Task: estimate the r2SCAN result for FeTh₂S₅ [C2/c, monoclinic] (600 K).
Answer: lattice thermal conductivity (a) 1.1 W/(m K), lattice thermal conductivity (b) 0.93 W/(m K) and lattice thermal conductivity (c) 1.2 W/(m K)

Q: What does r2SCAN+U give for CrZrO₄ [P2/c, monoclinic] (600 K)?
A: The lattice thermal conductivity is 4.9 W/(m K), the isotopically pure lattice thermal conductivity is 4.9 W/(m K), the lattice thermal conductivity in 100 nm grains is 4.1 W/(m K), the lattice thermal diffusivity is 1.3 mm²/s, the isochoric heat capacity is 3.71 MJ/(m³ K) and the heat capacity weighted anharmonic linewidth percent of frequency is 4.2.

Q: What does r2SCAN give for TaO₂ [I4₁/a, tetragonal] (300 K)?
A: The lattice thermal conductivity (a) is 7.5 W/(m K), the lattice thermal conductivity (b) is 7.5 W/(m K) and the lattice thermal conductivity (c) is 12 W/(m K).

Task: estimate the r2SCAN result for Zr₂Se [Pnnm, orthorhombic] (300 K) (remark: metallic, and in good metals electrons carry most of the heat; the lattice part leaves out scattering by electrons, so may be too high).
Answer: lattice thermal conductivity 5.8 W/(m K), isotopically pure lattice thermal conductivity 6.1 W/(m K), lattice thermal conductivity in 100 nm grains 4.0 W/(m K), lattice thermal diffusivity 3.0 mm²/s, isochoric heat capacity 1.93 MJ/(m³ K) and heat capacity weighted anharmonic linewidth percent of frequency 0.48

Q: What does r2SCAN give for type-II clathrate Ge (600 K)?
A: The lattice thermal conductivity is 12 W/(m K), the isotopically pure lattice thermal conductivity is 13 W/(m K), the lattice thermal conductivity in 100 nm grains is 3.4 W/(m K), the lattice thermal diffusivity is 7.4 mm²/s, the isochoric heat capacity is 1.56 MJ/(m³ K) and the heat capacity weighted anharmonic linewidth percent of frequency is 0.93.

Q: What does r2SCAN+rVV10 give for In2Se3 [Cc] (at 300 K)?
A: The lattice thermal conductivity is 2.2 W/(m K), the isotopically pure lattice thermal conductivity is 2.2 W/(m K), the lattice thermal conductivity in 100 nm grains is 1.5 W/(m K), the lattice thermal diffusivity is 1.6 mm²/s, the isochoric heat capacity is 1.36 MJ/(m³ K) and the heat capacity weighted anharmonic linewidth percent of frequency is 1.6.
In experiments on In2Se3 (α1, hexagonal), the thermal conductivity is 1.05 W/(m K) (300 K, lattice part).

Task: estimate the r2SCAN result for SrGeWO₆ [P312, trigonal] (600 K).
Answer: lattice thermal conductivity 2.2 W/(m K), isotopically pure lattice thermal conductivity 2.2 W/(m K), lattice thermal conductivity in 100 nm grains 1.9 W/(m K), lattice thermal diffusivity 0.79 mm²/s, isochoric heat capacity 2.83 MJ/(m³ K) and heat capacity weighted anharmonic linewidth percent of frequency 6.4

Task: estimate the r2SCAN+rVV10 result for 3R-MoSeS (600 K).
Answer: lattice thermal conductivity 23 W/(m K), isotopically pure lattice thermal conductivity 24 W/(m K), lattice thermal conductivity in 100 nm grains 13 W/(m K), lattice thermal diffusivity 11 mm²/s, isochoric heat capacity 2.08 MJ/(m³ K) and heat capacity weighted anharmonic linewidth percent of frequency 0.56

Q: What does r2SCAN give for Ba₅Ti₂N₆ [P-1, triclinic] (600 K)?
A: The lattice thermal conductivity is 0.87 W/(m K), the isotopically pure lattice thermal conductivity is 0.87 W/(m K), the lattice thermal conductivity in 100 nm grains is 0.82 W/(m K), the lattice thermal diffusivity is 0.45 mm²/s, the isochoric heat capacity is 1.96 MJ/(m³ K) and the heat capacity weighted anharmonic linewidth percent of frequency is 8.0.

Task: estimate the r2SCAN result for TiSn₂O₆ [P4₂/mnm, tetragonal] (600 K).
Answer: lattice thermal conductivity 8.6 W/(m K), isotopically pure lattice thermal conductivity 8.7 W/(m K), lattice thermal conductivity in 100 nm grains 6.2 W/(m K), lattice thermal diffusivity 2.6 mm²/s, isochoric heat capacity 3.30 MJ/(m³ K) and heat capacity weighted anharmonic linewidth percent of frequency 3.4

Task: estimate the r2SCAN result for Mn₂CrGeS₆ [R3, rhombohedral] (600 K) (remark: metallic, and in good metals electrons carry most of the heat; the lattice part leaves out scattering by electrons, so may be too high).
Answer: lattice thermal conductivity (a) 1.8 W/(m K), lattice thermal conductivity (b) 1.8 W/(m K) and lattice thermal conductivity (c) 1.8 W/(m K)

Task: estimate the r2SCAN+U result for NiIn₂GeO₆ [R3, rhombohedral] (600 K).
Answer: lattice thermal conductivity (a) 5.1 W/(m K), lattice thermal conductivity (b) 5.1 W/(m K) and lattice thermal conductivity (c) 4.8 W/(m K)

Q: What does r2SCAN give for TiRhSn [Cm, monoclinic] (300 K)?
A: The lattice thermal conductivity is 8.1 W/(m K), the isotopically pure lattice thermal conductivity is 8.3 W/(m K), the lattice thermal conductivity in 100 nm grains is 4.8 W/(m K), the lattice thermal diffusivity is 3.9 mm²/s, the isochoric heat capacity is 2.10 MJ/(m³ K) and the heat capacity weighted anharmonic linewidth percent of frequency is 0.67.

Q: What does r2SCAN give for MgCd₃O₄ [Cmmm, orthorhombic] (300 K)?
A: The lattice thermal conductivity is 5.4 W/(m K), the isotopically pure lattice thermal conductivity is 5.4 W/(m K), the lattice thermal conductivity in 100 nm grains is 3.2 W/(m K), the lattice thermal diffusivity is 1.8 mm²/s, the isochoric heat capacity is 2.94 MJ/(m³ K) and the heat capacity weighted anharmonic linewidth percent of frequency is 5.3.

Task: estimate the r2SCAN result for CdBeS₂ [Pna2₁, orthorhombic] (600 K).
Answer: lattice thermal conductivity 3.3 W/(m K), isotopically pure lattice thermal conductivity 3.3 W/(m K), lattice thermal conductivity in 100 nm grains 1.9 W/(m K), lattice thermal diffusivity 1.6 mm²/s, isochoric heat capacity 2.07 MJ/(m³ K) and heat capacity weighted anharmonic linewidth percent of frequency 2.8

Task: estimate the r2SCAN result for Rb2Pd3S4 [Fmmm] (at 600 K).
Answer: lattice thermal conductivity 1.0 W/(m K), isotopically pure lattice thermal conductivity 1.0 W/(m K), lattice thermal conductivity in 100 nm grains 0.96 W/(m K), lattice thermal diffusivity 0.63 mm²/s, isochoric heat capacity 1.62 MJ/(m³ K) and heat capacity weighted anharmonic linewidth percent of frequency 4.9

Q: What does r2SCAN give for baddeleyite (ZrO₂) (600 K)?
A: The lattice thermal conductivity (a) is 5.0 W/(m K), the lattice thermal conductivity (b) is 5.9 W/(m K) and the lattice thermal conductivity (c) is 4.6 W/(m K).

Q: What does r2SCAN give for Sr₂Pd₃O₈ [R-3m, rhombohedral] (600 K)?
A: The lattice thermal conductivity is 8.9 W/(m K), the isotopically pure lattice thermal conductivity is 9.0 W/(m K), the lattice thermal conductivity in 100 nm grains is 6.2 W/(m K), the lattice thermal diffusivity is 3.3 mm²/s, the isochoric heat capacity is 2.75 MJ/(m³ K) and the heat capacity weighted anharmonic linewidth percent of frequency is 1.5.

Task: estimate the r2SCAN+rVV10 result for Hg₂ZnTe₃ [Cc, monoclinic] (300 K).
Answer: lattice thermal conductivity (a) 0.65 W/(m K), lattice thermal conductivity (b) 0.50 W/(m K) and lattice thermal conductivity (c) 0.65 W/(m K)

Task: estimate the r2SCAN+U+rVV10 result for MoO(PO₄) [P4/n, tetragonal] (300 K).
Answer: lattice thermal conductivity (a) 13 W/(m K), lattice thermal conductivity (b) 13 W/(m K) and lattice thermal conductivity (c) 5.8 W/(m K)

Task: estimate the r2SCAN result for ZrSnO4 [Cmmm] (at 600 K).
Answer: lattice thermal conductivity (a) 11 W/(m K), lattice thermal conductivity (b) 12 W/(m K) and lattice thermal conductivity (c) 18 W/(m K)

Q: What does r2SCAN+rVV10 give for Mg₅MnSb₄ [P3m1, trigonal] (300 K)?
A: The lattice thermal conductivity is 1.3 W/(m K), the isotopically pure lattice thermal conductivity is 1.4 W/(m K), the lattice thermal conductivity in 100 nm grains is 1.1 W/(m K), the lattice thermal diffusivity is 0.87 mm²/s, the isochoric heat capacity is 1.55 MJ/(m³ K) and the heat capacity weighted anharmonic linewidth percent of frequency is 5.6.

Task: estimate the r2SCAN result for AgMnCr4Se8 [F-43m] (at 300 K) (remark: metallic, and in good metals electrons carry most of the heat; the lattice part leaves out scattering by electrons, so may be too high).
Answer: lattice thermal conductivity 5.5 W/(m K), isotopically pure lattice thermal conductivity 5.6 W/(m K), lattice thermal conductivity in 100 nm grains 2.7 W/(m K), lattice thermal diffusivity 3.1 mm²/s, isochoric heat capacity 1.80 MJ/(m³ K) and heat capacity weighted anharmonic linewidth percent of frequency 0.90

Task: estimate the r2SCAN result for HoMoO₄F [P2₁/c, monoclinic] (300 K).
Answer: lattice thermal conductivity 2.6 W/(m K), isotopically pure lattice thermal conductivity 2.7 W/(m K), lattice thermal conductivity in 100 nm grains 2.0 W/(m K), lattice thermal diffusivity 1.1 mm²/s, isochoric heat capacity 2.31 MJ/(m³ K) and heat capacity weighted anharmonic linewidth percent of frequency 2.8